{"compound": "Pd₂TiHf₃", "space_group": "P4mm, tetragonal", "system": "neutral missing Pd atom (v_Pd) (8-fold site), 24 atoms per supercell, pure elements as reference", "method": "DFT-r2SCAN", "formation enthalpy [eV]": 2.5}
{"compound": "InCuAg₄", "space_group": "P3m1, trigonal", "system": "neutral missing In atom (v_In), periodic cell with 24 atoms", "method": "DFT-PBEsol", "average DOS within approximately ±0.4 eV of the Fermi level [states/eV per atom]": 0.309}